Simulation summary

an optimally tuned hybrid (PBE-based) run on Hg3V2O6 [P-1] finished: tuned amount of Fock exchange in the short range = 34.1 %, WF spread Ω for the orbital used to tune the hybrid = 3.68 Å²
r2SCAN run on CrVO4-type indium phosphate [Cmcm, No. 63] finished: modulus of rigidity = 58 GPa, Young modulus = 146 GPa
Boltzmann equation in r2SCAN run on CuAuAl2Te4 [I-42m], temperature: 300 finished: average κL at 300 K (BTE, r2SCAN) = 1.11 W/m-K, 300 K lattice thermal conductivity (LTC) in the lowest-κ direction from r2SCAN Boltzmann transport calculations = 0.79 W/m-K, highest-to-lowest directional ratio of lattice thermal conductivity κl at 300 K obtained by solving the BTE with r2SCAN force constants = 1.61, mean relative phonon linewidth at 300 K (BTE, r2SCAN) = 4.20 %, r2SCAN BTE coherent share of κ_lat at 300 K = 9.00 %
r2SCAN+U run on MnNbO4 [P-1, No. 2] finished: average volume per atom = 11.1 Å³ per atom
r2SCAN run on BiLiS2 [P3m1, No. 156] finished: modulus of rigidity = 16 GPa, Young modulus = 43 GPa
r2SCAN run on CaMg2P2 [P-3m1, No. 164] finished: calculated density = 2.32 g cm⁻³, decomposition energy ΔEd (compound minus competing phases) = -109 meV/atom, cohesive energy = 3.60 eV per atom
r2SCAN+rVV10 run on PbSeSnTe [R3m, No. 160] finished: ΔHf = -0.46 eV per atom
r2SCAN run on CaScAsSe [R3m] finished: ΔHf = -1.85 eV per atom